Calculated properties

At the r2SCAN level, Sc2C3N6 (C2/m) shows an aggregate shear-wave velocity V$_{S}$ of 4.493 km/s and a Debye temperature Θ$_{D}$ from the average sound velocity of 672.0 K.
At the PET-MAD-S 1.6 (machine-learned potential) level, Zr$_{2}$In$_{2}$Ag$_{2}$Te$_{3}$Se$_{3}$ (Pm) shows an aggregate shear-wave velocity V$_{S}$ of 1.508 km/s and a Debye temperature Θ$_{D}$ from the average sound velocity of 164.9 K.
According to PBEsol, PbSn$_{3}$S$_{2}$Se$_{2}$ (C2/m) has an aggregate shear-wave velocity V$_{S}$ of 2.234 km/s and a Debye temperature Θ$_{D}$ from the average sound velocity of 251.4 K.
At the PBEsol level, CsRbI$_{2}$O$_{6}$ (Pm) shows an aggregate shear-wave velocity V$_{S}$ of 1.781 km/s and a Debye temperature Θ$_{D}$ from the average sound velocity of 220.8 K.
At the PET-MAD-S 1.6 (machine-learned potential) level, Pt$_{2}$Nb$_{3}$Ta$_{5}$ (Amm2) shows an aggregate shear-wave velocity V$_{S}$ of 1.923 km/s and a Debye temperature Θ$_{D}$ from the average sound velocity of 248.2 K.
At the PBEsol level, Mg$_{2}$LiNaI$_{6}$ (Cm) shows an aggregate shear-wave velocity V$_{S}$ of 1.168 km/s and a Debye temperature Θ$_{D}$ from the average sound velocity of 117.8 K.
At the BEEF-vdW level, Ga$_{2}$MgSe$_{2}$Te$_{2}$ (C2) shows an aggregate shear-wave velocity V$_{S}$ of 1.930 km/s and a Debye temperature Θ$_{D}$ from the average sound velocity of 204.8 K.
At the PET-OMat-S (machine-learned potential) level, NiPt5Co2 (I4/mmm) shows an aggregate shear-wave velocity V$_{S}$ of 2.303 km/s and a Debye temperature Θ$_{D}$ from the average sound velocity of 317.5 K.
At the PBEsol level, ZrGeO4 (Cmmm) shows an aggregate shear-wave velocity V$_{S}$ of 4.352 km/s and a Debye temperature Θ$_{D}$ from the average sound velocity of 647.3 K.
At the PBEsol level, SrZnCdF6 (P312) shows an aggregate shear-wave velocity V$_{S}$ of 2.204 km/s and a Debye temperature Θ$_{D}$ from the average sound velocity of 297.4 K.
According to PBEsol, Al$_{3}$In$_{2}$P$_{2}$As$_{3}$ (R3m) has an aggregate shear-wave velocity V$_{S}$ of 2.930 km/s and a Debye temperature Θ$_{D}$ from the average sound velocity of 337.6 K.
At the PET-MAD-S 1.6 (machine-learned potential) level, Ag$_{2}$Pt$_{3}$Pd$_{3}$ (C2/m) shows an aggregate shear-wave velocity V$_{S}$ of 1.860 km/s and a Debye temperature Θ$_{D}$ from the average sound velocity of 250.0 K.
At the LDA level, ZnHgS$_{2}$ (Pmn2$_{1}$) shows an aggregate shear-wave velocity V$_{S}$ of 1.909 km/s and a Debye temperature Θ$_{D}$ from the average sound velocity of 228.9 K.
At the PET-OMat-S+D3(BJ) (machine-learned potential) level, Co$_{4}$SbAs$_{3}$S$_{4}$ (P1) shows an aggregate shear-wave velocity V$_{S}$ of 3.826 km/s and a Debye temperature Θ$_{D}$ from the average sound velocity of 516.4 K.
According to HSE06, NiYB$_{2}$ (Amm2) has an aggregate shear-wave velocity V$_{S}$ of 3.514 km/s and a Debye temperature Θ$_{D}$ from the average sound velocity of 489.6 K.
At the PBEsol level, Sr$_{2}$Sb$_{2}$O$_{2}$S$_{3}$ (C2/m) shows an aggregate shear-wave velocity V$_{S}$ of 2.360 km/s and a Debye temperature Θ$_{D}$ from the average sound velocity of 282.2 K.